DFT (PBEsol) run on cubic Cs4ZnCl6 (Im-3m), pressure: 3 GPa finished: static dielectric constant = 5.3
DFT (PBEsol) run on rocksalt strontium selenide, +2.4% uniaxial strain parallel to [001] finished: static dielectric constant = 12.0; vs observed: unstrained SrSe (Fm-3m): static permittivity = 8.5
DFT (PBE) run on rhombohedral ordered Ga0.5Al1.5S3 (R3), (0001) plane strained biaxially by +1.6% finished: static dielectric constant = 20.0
DFT (PBEsol) run on cubic ordered Ge0.5Si0.5O2 (F-43m), pressure: 1.5 GPa finished: static dielectric constant = 4.3
DFT (PBE) run on orthorhombic ordered Mg0.5Zn0.5O (Pmn21), (001) plane strained biaxially by +1.6% finished: static dielectric constant = 8.1
DFT (PBEsol) run on 2H-silicon carbide, -1.5% uniaxial strain parallel to [11-20] finished: static dielectric constant = 10.6; vs observed: unstrained SiC (wurtzite, 6-layer polytype, P63mc): static permittivity = 10.32 (listed c/a implies six-layer (6H) cell)
DFT (PBE) run on monoclinic GeSi2O6 (C2) finished: static dielectric constant = 5.1
DFT (PBEsol) run on monoclinic Y2ScBN4 (Cm) finished: static dielectric constant = 15.3